[HSE] H interstitial near the interface of SiO₂ and Si₀.₇₅Ge₀.₂₅(110) strained to Si, 0.3 Å deep in Si₀.₇₅Ge₀.₂₅ from interface 1, bonded to 2 Si in the +1 charge state and to 1 Si in the -1 state (remark: one site in one model; its rebonding leaves an atom further out short of a bond; this method missed its lab check): isotropic hyperfine coupling constant A_iso of the 29Si nucleus with the most spin density, charge state 0 = -277.2 MHz
[HSE] O vacancy with added 2 H near the interface of SiO2 on the polar faces of 4H-SiC, depth 5.0 Å from interface 1 into amorphous SiO₂, 4H-SiC Si face (0001) (remark: one site in one model; the passivant doesn't stay bonded at the defect; this method missed its lab check): isotropic hyperfine coupling constant A_iso of the 29Si nucleus with the most spin density, charge state +1 = -818.4 MHz